First-principles data

Task: estimate the DFT (PBEsol) result for the band of the Si-O stretch of O bonded to Hf and Si (mixed with the Hf-O stretch of O bonded to Hf and Si; one mode per cell) at the reacting site after the step O-HfCl3* + tBuOH → O-HfCl2(OtBu)* + HCl (earlier: HfCl4 binds at O-H and loses Cl as HCl) on α-cristobalite SiO$_{2}$(101) slab bearing 4.9 single silanols (≡Si-OH) per square nanometer of surface (1.6 nm² supercell) (remark: not checked against measurements; the product may have lower forms; rough, from few k-points).
Answer: I$_{IR}$ per cell (in-plane, x + y) 280 km/mol